{"compound": "Nb4SnC2P", "space_group": "P-6m2", "system": "on the lattice of Nb4GaC2P", "method": "SCAN", "density of states within about 0.2 eV of the Fermi level [states/eV per atom]": 0.403}
{"compound": "Fe5NiGa2", "space_group": "I4/mmm", "system": "biaxially strained by -1% in the (100) plane", "method": "optB86b-vdW", "density of states within about 0.2 eV of the Fermi level [states/eV per atom]": 0.737, "spin polarisation near the Fermi level [%]": -45.44, "largest spin moment on one atom [μB]": 2.364}
{"compound": "PbSi3C3Sn", "space_group": "Pm", "system": "biaxially strained by +2% in the (001) plane", "method": "mBEEF", "density of states within about 0.2 eV of the Fermi level [states/eV per atom]": 0.287, "energy relative to the unstrained cell [meV/atom]": 8.454, "mean in-plane stress, positive in tension [GPa]": 4.338}
{"compound": "ZrGa2", "space_group": "P6/mmm", "method": "r2SCAN meta-GGA", "density of states within about 0.2 eV of the Fermi level [states/eV per atom]": 0.168}
{"compound": "In4SnSb", "space_group": "P4mm", "method": "DFT (PBEsol)", "density of states within about 0.2 eV of the Fermi level [states/eV per atom]": 0.469, "Drude plasma energy (mean over directions) [eV]": 6.724, "Drude plasma energy (in the basal plane) [eV]": 7.184, "Drude plasma energy (along c) [eV]": 5.696, "resistivity times mean free path, ρλ (mean over directions) [10⁻¹⁶ Ω m²]": 11.18, "resistivity times mean free path, ρλ (in the basal plane) [10⁻¹⁶ Ω m²]": 10.00}
{"compound": "Cu3SbS4", "space_group": "P-43m", "system": "-2.4% uniaxial strain along [111]", "method": "r²SCAN+rVV10", "density of states within about 0.2 eV of the Fermi level [states/eV per atom]": 0.224}
{"compound": "Ti4AuAsO2", "space_group": "P-6m2", "method": "DFT-LDA", "density of states within about 0.2 eV of the Fermi level [states/eV per atom]": 0.442}
{"compound": "Ti6Si2P", "space_group": "P-62m", "method": "DFT-LDA", "density of states within about 0.2 eV of the Fermi level [states/eV per atom]": 0.413}
{"compound": "BaPtGaSn2", "space_group": "Imm2", "method": "DFT (PBEsol)", "density of states within about 0.2 eV of the Fermi level [states/eV per atom]": 0.382, "shear modulus (Hill average) [GPa]": 26.78, "Young's modulus (Hill average) [GPa]": 71.28, "Poisson's ratio (Hill average)": 0.331, "longitudinal speed of sound in a polycrystal [km/s]": 3.518, "transverse speed of sound in a polycrystal [km/s]": 1.769}
{"compound": "D019 Fe3Sn", "space_group": "P63/mmc", "method": "OFR2", "density of states within about 0.2 eV of the Fermi level [states/eV per atom]": 0.571, "spin polarisation near the Fermi level [%]": -2.05, "largest spin moment on one atom [μB]": 2.377, "experimental value": "ordered moment 2.27 μB (D0_19, for Fe, 77 K)"}
{"compound": "Sc2ZrIn", "space_group": "P4/mmm", "method": "DFT-LDA", "density of states within about 0.2 eV of the Fermi level [states/eV per atom]": 0.981, "mean Fermi velocity [10⁵ m/s]": 2.714, "shear modulus (Hill average) [GPa]": 44.58, "Young's modulus (Hill average) [GPa]": 113.1, "elastic constant C11 [GPa]": 136.3, "elastic constant C12 [GPa]": 36.57}
{"compound": "NbAs (niobium arsenide)", "space_group": "P4/nmm", "method": "DFT (PBEsol)", "density of states within about 0.2 eV of the Fermi level [states/eV per atom]": 0.434, "mean Fermi velocity [10⁵ m/s]": 3.906, "Drude plasma energy (mean over directions) [eV]": 4.050, "Drude plasma energy (in the basal plane) [eV]": 4.442, "Drude plasma energy (along c) [eV]": 3.120, "resistivity times mean free path, ρλ (mean over directions) [10⁻¹⁶ Ω m²]": 16.40}
{"compound": "BaAl2Ga2", "space_group": "I4/mmm", "method": "HSE06 hybrid DFT", "density of states within about 0.2 eV of the Fermi level [states/eV per atom]": 0.151}
{"compound": "Zr4AlAsN2", "space_group": "P-6m2", "method": "DFT-LDA", "density of states within about 0.2 eV of the Fermi level [states/eV per atom]": 0.325}
{"compound": "BeCu2PbSe4", "space_group": "I-42m", "system": "on the lattice of BeCu2GeSe4", "method": "DFT (PBEsol)", "density of states within about 0.2 eV of the Fermi level [states/eV per atom]": 0.305}
{"compound": "AgCuPS4", "space_group": "I-4", "method": "DFT-LDA", "density of states within about 0.2 eV of the Fermi level [states/eV per atom]": 0.714}
{"compound": "TiV3", "space_group": "P4/nmm", "method": "r2SCAN meta-GGA", "density of states within about 0.2 eV of the Fermi level [states/eV per atom]": 1.619}
{"compound": "AuGeP", "space_group": "P3m1", "method": "DFT-LDA", "density of states within about 0.2 eV of the Fermi level [states/eV per atom]": 0.403, "mean Fermi velocity [10⁵ m/s]": 9.806}
{"compound": "L12 MnNi3", "space_group": "Pm-3m", "system": "biaxially strained by -0.8% in the (001) plane", "method": "TM", "density of states within about 0.2 eV of the Fermi level [states/eV per atom]": 0.761, "mean Fermi velocity [10⁵ m/s]": 3.240, "spin polarisation near the Fermi level [%]": 10.25, "largest spin moment on one atom [μB]": 3.284, "energy relative to the unstrained cell [meV/atom]": 1.232, "mean in-plane stress, positive in tension [GPa]": -2.000, "experimental value": "unstrained MnNi3 (Pm-3m): ordered moment 3.18 μB (for Mn, ordered alloy, average Mn moment)"}
{"compound": "SrPtGe3", "space_group": "I4mm", "system": "+1.2% axial strain in the [001] direction", "method": "r²SCAN+SOC", "density of states within about 0.2 eV of the Fermi level [states/eV per atom]": 0.301, "energy relative to the unstrained cell [meV/atom]": 0.840, "uniaxial stress, positive in tension [GPa]": 1.099}
{"compound": "BaPt2Zn2", "space_group": "I4/mmm", "system": "at a pressure of 3 GPa", "method": "DFT (PBEsol)", "density of states within about 0.2 eV of the Fermi level [states/eV per atom]": 0.379}
{"compound": "SrMgAg5", "space_group": "I-4m2", "method": "OFR2", "remark": "doubtful", "density of states within about 0.2 eV of the Fermi level [states/eV per atom]": 0.406}
{"compound": "Ta2PdSi2", "space_group": "Immm", "method": "mBEEF", "density of states within about 0.2 eV of the Fermi level [states/eV per atom]": 0.262}
{"compound": "CoPt2Ni", "space_group": "P2/m", "method": "HSE06 hybrid DFT", "density of states within about 0.2 eV of the Fermi level [states/eV per atom]": 0.284, "spin polarisation near the Fermi level [%]": -3.28, "largest spin moment on one atom [μB]": 2.257}
{"compound": "CuRh2", "space_group": "P-3m1", "system": "in the unit cell of IrRh2", "method": "vdW-DF2", "density of states within about 0.2 eV of the Fermi level [states/eV per atom]": 1.570, "mean Fermi velocity [10⁵ m/s]": 3.014}
{"compound": "W3Mo3SnGe", "space_group": "R3", "system": "on the lattice of Nb3Mo3SnGe", "method": "r²SCAN+SOC", "density of states within about 0.2 eV of the Fermi level [states/eV per atom]": 0.502}
{"compound": "Sr2CuZn", "space_group": "R3m", "method": "DFT (PBEsol)", "density of states within about 0.2 eV of the Fermi level [states/eV per atom]": 0.653, "mean Fermi velocity [10⁵ m/s]": 5.053}
{"compound": "V3Mo5", "space_group": "P4/mmm", "method": "r2SCAN meta-GGA", "density of states within about 0.2 eV of the Fermi level [states/eV per atom]": 0.559}
{"compound": "Ta3Au", "space_group": "Cmmm", "method": "LAK", "density of states within about 0.2 eV of the Fermi level [states/eV per atom]": 0.859, "mean Fermi velocity [10⁵ m/s]": 3.837}
{"compound": "V4GaSnC2", "space_group": "P-6m2", "method": "DFT (PBEsol)", "density of states within about 0.2 eV of the Fermi level [states/eV per atom]": 0.619}
{"compound": "MnP-type tungsten phosphide", "space_group": "Pnma", "system": "-1% axial strain in the [100] direction", "method": "DFT-LDA", "density of states within about 0.2 eV of the Fermi level [states/eV per atom]": 0.406}
{"compound": "TaMo4N5", "space_group": "Amm2", "method": "r2SCAN meta-GGA", "density of states within about 0.2 eV of the Fermi level [states/eV per atom]": 0.480}